## amorphous In2O3, O atom (bonded to 3 In; 3.99 Å from the defect) at an O vacancy holding one H (charge +1; as H on metal; the missing O was bonded to 4 In; nearest metals In at 2.0 Å, In at 2.1 Å, In at 2.2 Å, In at 2.9 Å and In at 3.5 Å)
LAK on r2SCAN geometries results
remark: such values missed their lab check; a learned potential made the glass
¹⁷O quadrupolar coupling constant C_Q: 4.24 MHz

## amorphous indium gallium zinc oxide with an atomic ratio of In:Ga:Zn = 1:3:2, O atom (bonded to 2 Ga and 1 Zn at 1.83 to 1.92 Å) (the lower in coupling of 2 such), pristine structure from quench run 8
r2SCAN with semicore states results
remark: such values missed their lab check; a learned potential made the glass
¹⁷O quadrupolar coupling constant C_Q: 5.48 MHz

## amorphous indium gallium zinc oxide with an atomic ratio of In:Ga:Zn = 1:4:1, O atom (bonded to 1 In and 2 Ga at 1.88 to 2.05 Å), pristine structure from quench run 3
LAK on r2SCAN geometries results
remark: such values missed their lab check; a learned potential made the glass
¹⁷O quadrupolar coupling constant C_Q: 4.72 MHz

## amorphous Ga-Zn-O with Ga:Zn = 1:5, O atom (bonded to 4 Zn at 1.87 to 2.07 Å), pristine structure from quench run 4
r2SCAN with semicore states results
remark: such values missed their lab check; a learned potential made the glass
¹⁷O quadrupolar coupling constant C_Q: -2.24 MHz

## amorphous indium gallium zinc oxide with an atomic ratio of In:Ga:Zn = 1:3:6, O atom (bonded to 1 In and 3 Zn; to 1 In and 2 Zn without the defect; 2.52 Å from the defect) at an O vacancy (charge +2; the missing O was bonded to 1 In and 3 Zn; nearest metals Zn at 2.2 Å, Zn at 2.2 Å, Zn at 2.3 Å, In at 2.4 Å and Zn at 3.0 Å)
DFT (r2SCAN) results
remark: such values missed their lab check; a learned potential made the glass; includes a lasting rearrangement of the glass
¹⁷O quadrupolar coupling constant C_Q: 4.79 MHz
quadrupole asymmetry parameter η: 0.67

## amorphous phase of InGaZnO4 (270 K/ps quench), O atom (bonded to 1 In, 2 Ga and 1 Zn; 2.53 Å from the defect) at an O vacancy with one H 4.0 Å away (charge +1; as H on metal; the missing O was bonded to 1 In and 2 Zn; the metals nearest to the vacant site are Zn at 1.8 Å, In at 2.2 Å, Zn at 2.3 Å, In at 2.8 Å and Ga at 3.1 Å)
HSE06 on r2SCAN geometries results
remark: such values missed their lab check; a learned potential made the glass; includes a lasting rearrangement of the glass
¹⁷O quadrupolar coupling constant C_Q: 1.75 MHz

## amorphous In-Zn oxide (In:Zn = 1:2), O atom (bonded to 2 In and 2 Zn at 1.97 to 2.19 Å), defect-free, quenched sample 3
LAK on r2SCAN geometries results
remark: such values missed their lab check; a learned potential made the glass
¹⁷O quadrupolar coupling constant C_Q: 3.11 MHz

## amorphous indium gallium zinc oxide with an atomic ratio of In:Ga:Zn = 2:3:1, O atom (bonded to 3 In and 1 Zn; 2.94 Å from the defect) at interstitial H (charge -1; as H on metal; nearest metals In at 1.8 Å, In at 2.1 Å, Ga at 2.7 Å, Ga at 2.8 Å and In at 3.2 Å)
HSE06 on r2SCAN geometries results
remark: such values missed their lab check; a learned potential made the glass; the structure isn't a minimum in HSE06; usually not the lowest form at this charge; includes a lasting rearrangement of the glass
¹⁷O quadrupolar coupling constant C_Q: -2.95 MHz

## amorphous In-Ga-O with In:Ga = 1:2, O atom (bonded to 1 In and 2 Ga; 2.90 Å from the defect) at interstitial H (charge +1; as a hydroxyl; nearest metals Ga at 2.3 Å, Ga at 2.4 Å, In at 2.5 Å, Ga at 3.0 Å and In at 3.0 Å)
LAK on r2SCAN geometries results
remark: such values missed their lab check; a learned potential made the glass; the sign means little, as η is near 1
¹⁷O quadrupolar coupling constant C_Q: -2.26 MHz

## amorphous In-Zn oxide (In:Zn = 5:1), O atom (bonded to 4 In at 2.07 to 2.41 Å), defect-free, quenched sample 5
r2SCAN with semicore states results
remark: such values missed their lab check; a learned potential made the glass; the sign means little, as η is near 1
¹⁷O quadrupolar coupling constant C_Q: 2.69 MHz

## amorphous indium gallium zinc oxide with an atomic ratio of In:Ga:Zn = 2:1:2, O atom (bonded to 2 In and 2 Zn at 1.92 to 2.21 Å), pristine structure from quench run 7
r2SCAN with semicore states results
remark: such values missed their lab check; a learned potential made the glass
¹⁷O quadrupolar coupling constant C_Q: -3.04 MHz

## amorphous In-Ga-O with In:Ga = 1:1, O atom (bonded to 2 In and 1 Ga; 2.60 Å from the defect) at interstitial H (charge -1; as H on metal; nearest metals Ga at 1.5 Å, In at 2.3 Å, Ga at 3.2 Å, In at 3.3 Å and Ga at 3.3 Å)
LAK on r2SCAN geometries results
remark: such values missed their lab check; a learned potential made the glass; usually not the lowest form at this charge
¹⁷O quadrupolar coupling constant C_Q: 5.49 MHz

## amorphous In-Zn-O with In:Zn = 1:5, O atom (bonded to 4 Zn; 3.83 Å from the defect) at interstitial H (charge -1; as a hydroxyl; nearest metals Zn at 2.0 Å, Zn at 2.3 Å, Zn at 2.5 Å, Zn at 2.5 Å and Zn at 2.8 Å)
HSE06 on r2SCAN geometries results
remark: such values missed their lab check; a learned potential made the glass; it may ionize in a larger cell; metals trap two of the electrons, and in HSE06 such forms are almost never as stable as charge +1
¹⁷O quadrupolar coupling constant C_Q: -0.96 MHz

## amorphous In-Zn oxide (In:Zn = 2:1), O atom (bonded to 2 In and 2 Zn at 1.93 to 2.32 Å), defect-free, quenched sample 7
r2SCAN with semicore states results
remark: such values missed their lab check; a learned potential made the glass
¹⁷O quadrupolar coupling constant C_Q: -3.41 MHz

## amorphous indium gallium zinc oxide with an atomic ratio of In:Ga:Zn = 3:1:1, O atom (bonded to 1 In and 2 Ga; 3.37 Å from the defect) at an O vacancy holding two H (charge 0; as two H on metals; the missing O was bonded to 1 In and 2 Ga; nearest metals Ga at 2.0 Å, Ga at 2.2 Å, In at 2.7 Å, In at 3.4 Å and In at 3.6 Å)
HSE06 on r2SCAN geometries results
remark: such values missed their lab check; a learned potential made the glass
¹⁷O quadrupolar coupling constant C_Q: 4.81 MHz

## amorphous indium gallium zinc oxide with an atomic ratio of In:Ga:Zn = 1:1:2, O atom (bonded to 1 In, 1 Ga and 1 Zn; 2.61 Å from the defect) at an O vacancy (charge +2; the missing O was bonded to 2 In and 2 Zn; nearest metals Zn at 1.8 Å, In at 2.3 Å, In at 2.3 Å, Zn at 2.8 Å and Ga at 3.3 Å)
HSE06 on r2SCAN geometries results
remark: such values missed their lab check; a learned potential made the glass
¹⁷O quadrupolar coupling constant C_Q: 4.51 MHz

## amorphous indium gallium zinc oxide with an atomic ratio of In:Ga:Zn = 3:2:1, O atom (bonded to 2 In, 1 Ga and 1 Zn; to 3 In and 1 Ga without the defect; 2.39 Å from the defect) at interstitial H (charge -1; as H on metal; nearest metals In at 1.9 Å, In at 2.2 Å, In at 2.7 Å, In at 2.8 Å and Ga at 2.9 Å)
HSE06 on r2SCAN geometries results
remark: such values missed their lab check; a learned potential made the glass; usually not the lowest form at this charge
¹⁷O quadrupolar coupling constant C_Q: 3.56 MHz

## amorphous In-Zn-O with In:Zn = 1:3, O atom (bonded to 1 In and 3 Zn; 2.88 Å from the defect) at interstitial H (charge -1; as H on metal; nearest metals Zn at 1.6 Å, In at 1.9 Å, Zn at 2.7 Å, Zn at 3.0 Å and Zn at 3.1 Å)
DFT (r2SCAN) results
remark: such values missed their lab check; a learned potential made the glass; usually not the lowest form at this charge
¹⁷O quadrupolar coupling constant C_Q: 2.18 MHz
quadrupole asymmetry parameter η: 0.53

## amorphous Ga-Zn-O with Ga:Zn = 1:1, O atom (neighbours Ga at 1.81 Å (which has 4 O), Ga at 1.81 Å (4 O), Zn at 2.07 Å (4 O); 3.29 Å from the defect) at an O vacancy (charge +2; the missing O was bonded to 2 Ga and 1 Zn; nearest metals Ga at 1.6 Å, Ga at 2.0 Å, Zn at 2.0 Å, Zn at 3.0 Å and Zn at 3.4 Å)
HSE06 on r2SCAN geometries results
remark: such values missed their lab check; a learned potential made the glass; includes a lasting rearrangement of the glass
¹⁷O quadrupolar coupling constant C_Q: -5.23 MHz
quadrupole asymmetry parameter η: 0.81

## amorphous In-Ga-O with In:Ga = 1:5, O atom (bonded to 1 In and 2 Ga; to 3 Ga without the defect; 3.99 Å from the defect) at interstitial H (charge -1; as a hydroxyl; nearest metals Ga at 2.6 Å, Ga at 2.6 Å, Ga at 2.7 Å, Ga at 2.8 Å and Ga at 3.0 Å)
LAK on r2SCAN geometries results
remark: such values missed their lab check; a learned potential made the glass; metals trap two of the electrons, and in HSE06 such forms are almost never as stable as charge +1; includes a lasting rearrangement of the glass
¹⁷O quadrupolar coupling constant C_Q: 2.29 MHz

## amorphous indium gallium zinc oxide with an atomic ratio of In:Ga:Zn = 3:1:2, O atom (bonded to 2 In and 2 Zn; 3.65 Å from the defect) at interstitial H (charge +1; as a hydroxyl; nearest metals In at 2.4 Å, In at 2.4 Å, Ga at 2.4 Å, Zn at 2.6 Å and Zn at 3.2 Å)
HSE06 on r2SCAN geometries results
remark: such values missed their lab check; a learned potential made the glass; the sign means little, as η is near 1
¹⁷O quadrupolar coupling constant C_Q: 1.08 MHz

## amorphous In-Ga-Zn oxide (In:Ga:Zn = 2:1:3), O atom (bonded to 2 In and 2 Zn; 3.16 Å from the defect) at interstitial H (charge -1; as H on metal; nearest metals Zn at 1.6 Å, In at 1.9 Å, In at 3.1 Å, In at 3.3 Å and Zn at 3.5 Å)
LAK on r2SCAN geometries results
remark: such values missed their lab check; a learned potential made the glass; usually not the lowest form at this charge
¹⁷O quadrupolar coupling constant C_Q: 2.81 MHz

## amorphous indium gallium zinc oxide with an atomic ratio of In:Ga:Zn = 4:2:3, O atom (bonded to 2 In and 1 Zn; 3.48 Å from the defect) at an O vacancy (charge +2; the missing O was bonded to 2 In, 1 Ga and 1 Zn; nearest metals In at 2.1 Å, Zn at 2.3 Å, Ga at 2.5 Å, In at 2.7 Å and In at 3.4 Å)
DFT (r2SCAN) results
remark: such values missed their lab check; a learned potential made the glass
¹⁷O quadrupolar coupling constant C_Q: 4.87 MHz
quadrupole asymmetry parameter η: 0.26

## amorphous indium gallium zinc oxide with an atomic ratio of In:Ga:Zn = 5:1:6, O atom (bonded to 1 In, 1 Ga and 2 Zn at 1.90 to 2.18 Å), pristine structure from quench run 5
LAK on r2SCAN geometries results
remark: such values missed their lab check; a learned potential made the glass
¹⁷O quadrupolar coupling constant C_Q: 2.51 MHz

## amorphous Ga-Zn-O with Ga:Zn = 2:1, O atom (bonded to 2 Ga and 1 Zn; 3.12 Å from the defect) at an O vacancy (charge 0; the missing O was bonded to 2 Ga and 1 Zn; nearest metals Ga at 1.4 Å, Ga at 1.7 Å, Zn at 2.1 Å, Ga at 3.5 Å and Ga at 3.8 Å)
HSE06 on r2SCAN geometries results
remark: such values missed their lab check; a learned potential made the glass
¹⁷O quadrupolar coupling constant C_Q: 5.77 MHz

## amorphous Ga-Zn-O with Ga:Zn = 5:1, O atom (bonded to 3 Ga; 2.66 Å from the defect) at an O vacancy holding one H (charge +1; as H on metal; the missing O was bonded to 3 Ga; nearest metals Ga at 1.9 Å, Ga at 2.0 Å, Ga at 2.3 Å, Ga at 3.4 Å and Ga at 3.4 Å)
HSE06 on r2SCAN geometries results
remark: such values missed their lab check; a learned potential made the glass
¹⁷O quadrupolar coupling constant C_Q: 5.69 MHz

## amorphous In-Ga-O with In:Ga = 2:1, O atom (bonded to 2 In and 2 Ga at 1.89 to 2.49 Å), pristine structure from quench run 6
LAK on r2SCAN geometries results
remark: such values missed their lab check; a learned potential made the glass
¹⁷O quadrupolar coupling constant C_Q: 3.23 MHz

## amorphous In-Ga-Zn oxide (In:Ga:Zn = 10:1:1), O atom (bonded to 2 In, 1 Ga and 1 Zn; 3.24 Å from the defect) at interstitial H (charge -1; as a hydroxyl; nearest metals In at 2.5 Å, In at 2.6 Å, In at 2.7 Å, In at 2.7 Å and In at 3.0 Å)
LAK on r2SCAN geometries results
remark: such values missed their lab check; a learned potential made the glass; it may ionize in a larger cell; metals trap two of the electrons, and in HSE06 such forms are almost never as stable as charge +1; includes a lasting rearrangement of the glass
¹⁷O quadrupolar coupling constant C_Q: -0.84 MHz

## amorphous Ga-Zn-O with Ga:Zn = 1:2, O atom (bonded to 3 Zn; 3.14 Å from the defect) at an O vacancy holding two H (charge 0; as two H on metals; the missing O was bonded to 1 Ga and 3 Zn; nearest metals Zn at 2.0 Å, Ga at 2.2 Å, Zn at 2.3 Å, Zn at 2.3 Å and Ga at 3.3 Å)
HSE06 on r2SCAN geometries results
remark: such values missed their lab check; a learned potential made the glass
¹⁷O quadrupolar coupling constant C_Q: 4.42 MHz

## amorphous Ga2O3, O atom (bonded to 3 Ga; 3.08 Å from the defect) at an O vacancy (charge +2; the missing O was bonded to 3 Ga; nearest metals Ga at 1.9 Å, Ga at 1.9 Å, Ga at 2.0 Å, Ga at 3.1 Å and Ga at 3.2 Å)
DFT (r2SCAN) results
remark: such values missed their lab check; a learned potential made the glass
¹⁷O quadrupolar coupling constant C_Q: 4.56 MHz
quadrupole asymmetry parameter η: 0.53

## amorphous indium gallium zinc oxide with an atomic ratio of In:Ga:Zn = 5:1:3, O atom (bonded to 1 In and 3 Zn; 3.88 Å from the defect) at interstitial H (charge -1; as a hydroxyl; nearest metals In at 2.5 Å, In at 2.5 Å, Zn at 2.5 Å, In at 2.6 Å and In at 2.7 Å)
LAK on r2SCAN geometries results
remark: such values missed their lab check; a learned potential made the glass; it may ionize in a larger cell; metals trap two of the electrons, and in HSE06 such forms are almost never as stable as charge +1; includes a lasting rearrangement of the glass
¹⁷O quadrupolar coupling constant C_Q: 3.87 MHz